Computed values

crystal & symmetry & system & theory & shortest Al–P distance around Al (×4) [angstrom] & force constant k of the Al–P stretch (4 nearest P atoms) [eV/Å²] & shortest Al–In distance around Al (×6) [angstrom] & force constant k of the Al–In stretch (6 nearest In atoms) [eV/Å²] \\
\hline
zincblende InP & F$\bar{4}$3m & Al$_{\mathrm{i}}$, charge +2, 1 unpaired electron & HSE & 2.46 & 2.9 & 3.13 & 2.2 \\